Crystal & Symmetry & System & Method & Result \\
\hline
Al$_2$Si$_2$O$_7$ & C2/m & - & GGA-PBEsol & compression modulus 200 GPa \\
CaAgBiO4 & I-4 & - & AM05 & m$_e$* 0.45 m₀ \\
Ti$_6$O & P-31m & - & r²SCAN-L & density of electronic states g(E) within roughly 0.2 eV on either side of the Fermi level 0.742 states/eV per atom \\
AlBN$_2$ & Cm & biaxially strained by -0.5% in the (010) plane & HSE & computed band gap 3.64 eV \\
CaNbSbO$_6$ & Cm & - & r²SCAN & average volume per atom 13.8 Å³ per atom \\
Ru5Ge2Si3 & P4/mmm & - & GGA-PBEsol & lowest zone-center optical phonon frequency (negative if imaginary) 65.55 cm^-1; phonon-limited in-plane resistivity ρ$_{ab}$ at 300 K 4.890 μΩ·cm; phonon-limited electrical resistivity ρ$_c$ at 300 K 5.922 μΩ·cm; electron-phonon coupling strength λ 0.170; mean free path of electrons at 300 K 33.12 nm \\
LaYPt2 & Amm2 & +0.8% biaxial strain in the (001) plane & MS-B86bl & density of electronic states g(E) within roughly 0.2 eV on either side of the Fermi level 0.657 states/eV per atom; ⟨v$_F$⟩ 4.743 10⁵ m/s; ΔE vs. the undeformed cell 1.096 meV atom⁻¹; mean biaxial stress (tension positive) 0.962 GPa \\
GaBr$_2$I & C2/m & 4 GPa & HSE06+BSE & E$_B$ of the lowest-lying direct exciton 0.769 eV; excitation energy of the lowest-lying bright excitonic state 3.129 eV; index of refraction at 589 nm (excitons included) 2.340 \\